At the r2SCAN level, ordered ZnTe₀.₂₅Se₀.₇₅ (space group I4̄2m, no. 121) (temperature: 300) shows a c-axis κ_lat at 300 K from first-principles Boltzmann transport (r²SCAN) of 12.54 W/mK. According to r2SCAN, VMg₄O₅ (space group I4/m, no. 87) has a V/N of 9.5 Å3/atom. At the r2SCAN level, SnPdRh (space group Pnma, no. 62) shows a net spin moment of 0.00 μB/atom. According to r2SCAN, AlFe₈ (space group R3̄, no. 148) has an E_f of -0.09 eV per atom. According to r2SCAN, NdCd₄O₁₀B₃ (space group Cm, no. 8) has an E_f of -2.21 eV per atom. At the HSE06 level, Ga₄GeAs₂Te (space group I4̄2m, no. 121) (temperature: 300) shows a largest eigenvalue of the κl tensor at 300 K (HSE06 + BTE) of 16.79 W/mK, a mean lattice contribution to the thermal conductivity at 300 K with all elements monoisotopic (Boltzmann equation, HSE06) of 16.57 W/mK, a relative weight of the four-phonon channel in the scattering of phonons that carry heat, from HSE06-based Boltzmann transport at 300 K of 8.8 %, a phonon mean free path at which the normalized cumulative κL reaches 0.5 (BTE with HSE06, T = 300 K) of 159.4 nm, a phonon thermal conductivity along a at 300 K from the BTE with HSE06 force constants of 16.79 W/mK and a BTE-calculated LTC along the b axis at 300 K using HSE06 of 16.79 W/mK. At the r²SCAN+rVV10 level, YSb₃Te₆ (space group P2₁/m, no. 11) shows a lattice thermal conductivity along the most conductive direction at 300 K (BTE, r2SCAN) of 1.46 W/mK. At the r2SCAN level, GaNb₄GeC₂ (space group P6̄m2, no. 187) shows a net spin moment of 0.00 μB/atom. At the r2SCAN level, GaCuY₂Ge₂ (space group Imm2, no. 44) shows a computed band gap of 0.00 eV. At the r²SCAN+rVV10 level, Sn4SbSe7 (space group Cm) shows an E_f of -0.39 eV per atom. According to isotropic Eliashberg theory in PBEsol, Ge₂Se₃ (space group P3̄m1, no. 164) has a superconducting Tc within the isotropic approximation to Eliashberg theory of 3.4 K. At the r2SCAN level, PbK₂O₃ (space group Cmc2₁, no. 36) shows a volumetric mass density of 4.98 g/cc, a signed distance to the hull of all other phases (positive above) of 29 meV atom⁻¹ and a cohesive energy Ec of 3.55 eV per atom.